| crystal | symmetry | system | theory | change in cell volume [%] |
|---|---|---|---|---|
| ordered GaSe0.75S0.25 | P63mc | pressurized to 6 GPa | HSE06+D3 | -11.81 |
| ordered In0.625Ga0.375Te0.5Se0.5 | P3m1 | pressurized to 4 GPa | HSE06+D3 | -11.64 |
| CaYB2S6 | R-3 | pressurized to 2 GPa | r2SCAN | -3.815 |
| PbCdSTe | R3m | at 0.5 GPa | HSE06 | -0.879 |
| CaZn2O3 | P3m1 | at 12 GPa | PBEsol | -8.444 |
| MoNi5 | P-62m | pressurized to 20 GPa | r2SCAN | -6.739 |
| RuFe2ZnC | P4/mmm | pressurized to 5 GPa | PBEsol | -2.075 |
| Na2ZnSiSe4 | I-4 | pressurized to 6 GPa | HSE06 | -16.41 |
| V3Mo2Cr4 | P-3m1 | pressurized to 20 GPa | r2SCAN | -6.647 |
| Ba3SiS4O | R3m | pressurized to 2 GPa | HSE06 | -4.442 |
| NaH6PO6 | P212121 | at 7.5 GPa | r2SCAN | -17.67 |
| LaFCl2 | R3m | at 4 GPa | HSE06+D3 | -12.62 |
| Mn8Co10NiPd | I4/mmm | at 7.5 GPa | PBEsol | -3.252 |
| Mg2ScPd9 | R-3m | pressurized to 12 GPa | r2SCAN | -6.860 |
| AgAu5In4Sb4 | P-1 | at 6 GPa | r2SCAN | -6.922 |
| Ni3Pt4Cu | P4/mmm | pressurized to 5 GPa | PBEsol | -1.930 |
| Mg4Hg2STe5 | P3m1 | pressurized to 3 GPa | r2SCAN | -5.062 |
| Zr2CuAsP | P3m1 | pressurized to 5 GPa | r2SCAN | -3.337 |
| YNi4B | P6/mmm | at 5 GPa | r2SCAN | -2.701 |
| Ga3AsTe3 | R3m | pressurized to 3 GPa | PBEsol | -9.520 |
| Ge2SiC | R-3m | pressurized to 1.5 GPa | r2SCAN+rVV10 | -1.569 |
| Rh3IrAl4 | P4/mmm | at 10 GPa | r2SCAN | -4.009 |
| WPt5 | P4/mmm | at 4 GPa | r2SCAN | -1.389 |
| Pb5S2SeTe2 | I4mm | at 4 GPa | HSE06 | -8.814 |
| Fe7Pt2Co5 | P4/mmm | at 3 GPa | PBEsol | -1.353 |
| ilmenite NiTiO3 | R-3 | pressurized to 8 GPa | r2SCAN | -3.593 |
| KMg4PAs2 | P4/mmm | pressurized to 4 GPa | HSE06 | -10.38 |
| YRh2B2C | I4/mmm | pressurized to 20 GPa | r2SCAN | -7.597 |
| YV2Ru3 | P4/mmm | pressurized to 9 GPa | r2SCAN | -4.245 |